crystal, case, functional, remark, result
reactant adduct in the vapor-phase ligand-exchange step MoI₄ + BCl₃ → MoClI₃ + BCl₂I, triplet state, ωB97X-D3(BJ), -, "entropy with respect to the infinitely separated reactants (298 K, 1 bar) -132.6 J/(mol K); Hirshfeld fragment charge (first reactant) 0.02 e; excess of spin-up over spin-down electrons on the first reactant's atoms 2.00"
the reactant complex of the gas-phase ligand exchange HfH2Cl2 + AlH3 → HfH3Cl + AlH2Cl, singlet, ωB97X-D3(BJ), -, "entropy with respect to the infinitely separated reactants (298 K, 1 bar) -151.0 J/(mol K); internuclear distance R(Hf–Al) of the additional bond between the two reactant fragments 2.64 angstrom; MBO of the extra Hf–Al bond between the two reactants 0.55; internuclear distance R(Hf–H) of the additional bond between the two reactant fragments 2.13 angstrom; MBO of the extra Hf–H bond between the two reactants 0.31; internuclear distance R(H–Al) of the additional bond between the two reactant fragments 1.65 angstrom"
the reactant complex of the gas-phase ligand exchange CuI + Al(N(CH3)2)3 → Cu(N(CH3)2) + Al(N(CH3)2)2I, singlet, ωB97X-D3(BJ), -, "entropy with respect to the infinitely separated reactants (298 K, 1 bar) -150.3 J/(mol K); internuclear distance R(Cu–Al) of the additional bond between the two reactant fragments 2.58 angstrom; MBO of the extra Cu–Al bond between the two reactants 0.12; Hirshfeld fragment charge (first reactant) -0.13 e"
product complex of the gas-phase reaction Ru(EtCp)(dmpd) + SiH(NH2)3 → RuH(EtCp) + Si(NH2)3(CH(C(CH2)(CH3))2), "singlet; second reactant: a molecular model of a hydride on nitride; surface modeled: silicon nitride; dmpd: 2,4-dimethylpentadienyl", ωB97X-D3(BJ), -, "entropy with respect to the infinitely separated reactants (298 K, 1 bar) -197.3 J/(mol K); Hirshfeld fragment charge (first reactant) -0.04 e"
reactant complex (RC) of the oxidative addition W(CO)₅(g) + HF(g) → WHF(CO)₅(g), multiplicity = 1, ωB97X-D3(BJ), -, "entropy with respect to the infinitely separated reactants (298 K, 1 bar) -100.5 J/(mol K); Hirshfeld fragment charge (first reactant) -0.18 e"
product complex of the gas-phase ligand exchange PtH2(MeCp)(CH3) + AlH3 → PtH3(MeCp) + AlH2(CH3), multiplicity = 1, ωB97X-D3(BJ), -, "entropy with respect to the infinitely separated reactants (298 K, 1 bar) -142.9 J/(mol K); internuclear distance R(Pt–Al) of the additional bond between the two reactant fragments 2.75 angstrom; MBO of the extra Pt–Al bond between the two reactants 0.35; Hirshfeld fragment charge (first reactant) 0.16 e"
the reactant complex of the gas-phase ligand exchange Hf(N(CH3)2)4 + Al(CH3)2Cl → Hf(N(CH3)2)3Cl + Al(N(CH3)2)(CH3)2, singlet, ωB97X-D3(BJ), -, "entropy with respect to the infinitely separated reactants (298 K, 1 bar) -233.5 J/(mol K); internuclear distance R(Hf–C) of the additional bond between the two reactant fragments 2.80 angstrom; MBO of the extra Hf–C bond between the two reactants 0.24; Hirshfeld fragment charge (first reactant) 0.18 e"
the reactant complex of the gas-phase abstraction Cu(Me-amd) + NH2 → Cu(CH3NC(CH2)NCH3) + NH3, "doublet; Me-amd: N,N'-dimethylacetamidinate", ωB97X-D3(BJ), -, "entropy with respect to the infinitely separated reactants (298 K, 1 bar) -148.8 J/(mol K); internuclear distance R(Cu–N) of the additional bond between the two reactant fragments 1.79 angstrom; MBO of the extra Cu–N bond between the two reactants 1.09; Hirshfeld fragment charge (first reactant) 0.24 e; excess of spin-up over spin-down electrons on the first reactant's atoms 0.69"
reactant adduct in the vapor-phase ligand-exchange step Co(CH₂CHCH₂)(CO)₃ + AlI₃ → CoI(CO)₃ + Al(CH₂CHCH₂)I₂, multiplicity = 1, ωB97X-D3(BJ), -, "entropy with respect to the infinitely separated reactants (298 K, 1 bar) -198.6 J/(mol K); internuclear distance R(Co–Al) of the additional bond between the two reactant fragments 2.58 angstrom; MBO of the extra Co–Al bond between the two reactants 0.41; Hirshfeld fragment charge (first reactant) 0.35 e"
initial complex formed between Al(CH₃O)₂Cl and CH₃OH in the gas phase before protolytic cleavage to Al(CH₃O)₃ and HCl, multiplicity = 1, ωB97X-D3(BJ), -, "entropy with respect to the infinitely separated reactants (298 K, 1 bar) -151.3 J/(mol K); Hirshfeld fragment charge (first reactant) -0.33 e"
the reactant complex of the gas-phase oxidative addition Cu(hfac) + NH3 → CuH(hfac)(NH2), singlet; hfac: hexafluoroacetylacetonate, ωB97X-D3(BJ), -, "entropy with respect to the infinitely separated reactants (298 K, 1 bar) -130.3 J/(mol K); Hirshfeld fragment charge (first reactant) -0.22 e"
initial complex formed between Ti(CH₃)Cl₃ and HCOOH in the gas phase before protolytic cleavage to Ti(HCOO)(CH₃)Cl₂ and HCl, multiplicity = 1, ωB97X-D3(BJ), -, "entropy with respect to the infinitely separated reactants (298 K, 1 bar) -155.8 J/(mol K); Hirshfeld fragment charge (first reactant) -0.17 e"
entrance-channel complex for gas-phase formation of Ir(SiClF₂)(CO)₃ from IrCl(CO)₃ and SiF₂ by insertion, multiplicity = 1, ωB97X-D3(BJ), -, "entropy with respect to the infinitely separated reactants (298 K, 1 bar) -168.9 J/(mol K); internuclear distance R(C–Si) of the additional bond between the two reactant fragments 2.92 angstrom; MBO of the extra C–Si bond between the two reactants 0.12; Hirshfeld fragment charge (first reactant) -0.06 e"
reactant complex of the gas-phase reaction Mo(N(CH3)2)4 + cyclo[OSiH2OSiH2] → Mo(OSiH2OSiH2N(CH3)2)(N(CH3)2)3, singlet; second reactant: a molecular model of a siloxane ring of two Si; surface modeled: silica, ωB97X-D3(BJ) (ωB97X-V for some structures), -, "entropy with respect to the infinitely separated reactants (298 K, 1 bar) -187.2 J/(mol K)"
the product complex of the gas-phase ligand exchange MoH(O)2Cl + SiH4 → MoH2(O)2 + SiH3Cl, singlet, ωB97X-D3(BJ), -, "entropy with respect to the infinitely separated reactants (298 K, 1 bar) -132.5 J/(mol K); Hirshfeld fragment charge (first reactant) -0.09 e"
product complex of the gas-phase oxygen transfer IrCl(CO)2 + N2O → IrOCl(CO)2 + N2, multiplicity = 1, ωB97X-D3(BJ), -, "entropy with respect to the infinitely separated reactants (298 K, 1 bar) -94.9 J/(mol K); r(C-O) for the shorter additional inter-reactant bond 3.32 angstrom; C-O Mayer bond index for the shorter of the additional bonds between the reactant fragments 0.16; C···O separation in the longer of the additional bonds joining the reactants 3.33 angstrom; Mayer bond order of the longer additional C-O bond between the two reactants 0.17; Hirshfeld fragment charge (first reactant) 0.28 e"
the product complex of the gas-phase ligand exchange Rh(CH3)3F3 + Al(CH3)3 → Rh(CH3)4F2 + Al(CH3)2F, doublet, ωB97X-D3(BJ), "a species has a lower, rearranged form", "entropy with respect to the infinitely separated reactants (298 K, 1 bar) -203.8 J/(mol K)"
"post-reactive complex for WH₃Br₂ + AlH₃ → WH₄Br + AlH₂Br (ligand exchange, gas phase)", spin doublet, ωB97X-D3(BJ), -, "entropy with respect to the infinitely separated reactants (298 K, 1 bar) -144.7 J/(mol K); internuclear distance R(W–Al) of the additional bond between the two reactant fragments 2.64 angstrom; MBO of the extra W–Al bond between the two reactants 0.55; internuclear distance R(W–H) of the additional bond between the two reactant fragments 1.76 angstrom; MBO of the extra W–H bond between the two reactants 0.63; internuclear distance R(H–Al) of the additional bond between the two reactant fragments 1.74 angstrom"
"gas-phase ligand-exchange intermediate (reactants WBr₅ + AlH(CH₃)₂, products WHBr₄ + Al(CH₃)₂Br)", "doublet, with both the old and the new bonds, off the path", ωB97X-D3(BJ) (ωB97X-V for some structures), -, "entropy with respect to the infinitely separated reactants (298 K, 1 bar) -178.5 J/(mol K)"
reactant complex (RC) of the oxidative addition Ru(CH₂CHCHCH₂)(CO)₂(g) + HBr(g) → RuH(CH₂CHCHCH₂)Br(CO)₂(g), multiplicity = 1, ωB97X-D3(BJ), -, "entropy with respect to the infinitely separated reactants (298 K, 1 bar) -136.6 J/(mol K); Hirshfeld fragment charge (first reactant) -0.18 e"
reactant complex of the gas-phase abstraction Rh(EtCp)(chd) + F → Rh(cyclo[CH2CHCHCHCHCH])(EtCp) + HF, "doublet; chd: 1,3-cyclohexadiene", ωB97X-D3(BJ), -, "entropy with respect to the infinitely separated reactants (298 K, 1 bar) -111.6 J/(mol K); internuclear distance R(Rh–F) of the additional bond between the two reactant fragments 1.97 angstrom; MBO of the extra Rh–F bond between the two reactants 0.55; Hirshfeld fragment charge (first reactant) 0.36 e; excess of spin-up over spin-down electrons on the first reactant's atoms 0.94"
"post-reactive complex for Co(CH₂CHCH₂)(CO)₃ + SiCl₄ → CoCl(CO)₃ + SiCl₃CH₂CHCH₂ (ligand exchange, gas phase)", multiplicity = 1, ωB97X-D3(BJ) (ωB97X-V for some structures), -, "entropy with respect to the infinitely separated reactants (298 K, 1 bar) -155.8 J/(mol K)"
product complex of the gas-phase abstraction TaH3Cp2 + F → TaH2Cp2 + HF, spin doublet, ωB97X-D3(BJ), -, "entropy with respect to the infinitely separated reactants (298 K, 1 bar) -99.4 J/(mol K); Hirshfeld fragment charge (first reactant) 0.26 e; excess of spin-up over spin-down electrons on the first reactant's atoms 0.99"
"post-reactive complex for MoO₂Br₂ + In(CH₃)₃ → MoO₂(CH₃)Br + In(CH₃)₂Br (ligand exchange, gas phase)", multiplicity = 1, ωB97X-D3(BJ), -, "entropy with respect to the infinitely separated reactants (298 K, 1 bar) -185.2 J/(mol K); internuclear distance R(O–In) of the additional bond between the two reactant fragments 2.28 angstrom; MBO of the extra O–In bond between the two reactants 0.25; Hirshfeld fragment charge (first reactant) -0.19 e"
the reactant complex of the gas-phase ligand exchange Ti(C2H5)Cl3 + Zn(C2H5)2 → Ti(C2H5)2Cl2 + Zn(C2H5)Cl, singlet, ωB97X-D3(BJ), -, "entropy with respect to the infinitely separated reactants (298 K, 1 bar) -199.1 J/(mol K); internuclear distance R(Ti–Zn) of the additional bond between the two reactant fragments 2.74 angstrom; MBO of the extra Ti–Zn bond between the two reactants 0.16; internuclear distance R(Cl–Zn) of the additional bond between the two reactant fragments 2.79 angstrom; MBO of the extra Cl–Zn bond between the two reactants 0.14; Hirshfeld fragment charge (first reactant) -0.13 e"